Calculated properties

With r2SCAN+rVV10//rev-vdW-DF2, we obtain for the reaction Al(CH2CHCH2)(CH3)* → Al(CH3)* + CH2CHCH2* on Al-terminated Ni2Al3(10-11) (remark: this method puts whole depositions too far uphill) a ΔE_r (each adsorbed species calculated separately) of -0.59 eV.

Calculations on the (Al_Hf + W_Hf) complex in HfZrO₄ in Pc (polar orthorhombic phase, Hf and Zr in alternate (001) planes, charge 0, spin 1/2, about C1 symmetry, nucleus: Hf with 7 O at 2.03 to 2.26 Å, 3.79 Å from the atom with the most spin) with HSE (remark: hardly checked against measurements for such a metal; the isotropic part lacks core polarization) yield an isotropic hyperfine coupling constant of ¹⁷⁷Hf of 3.21 MHz and a ¹⁷⁷Hf anisotropic hyperfine parameter b (A∥ = a + 2b) of 0.34 MHz.

With r²SCAN, we obtain for Hf on Ge's site next to interstitial H in α-quartz GeO2 in P3121 (charge +1, atom: Hf with 4 O at 1.91 to 2.08 Å, part of the defect) a ground-state q_Bader(Hf) of 2.60 e.

With r2SCAN on HSE06 geometries, we obtain for Hg on Hf's site in monoclinic HfO2 in P21/c (charge -3, spin 1/2, about C1 symmetry, nucleus: O with 2 Hf at 1.93 to 2.02 Å and 1 Hg at 2.31 Å, 2.31 Å from the atom with the most spin) (remark: this charge is never the stable one) a ¹⁷O quadrupolar coupling constant C_Q of -0.78 MHz and an atomic spin population (Voronoi partitioning) of 0.056 electrons.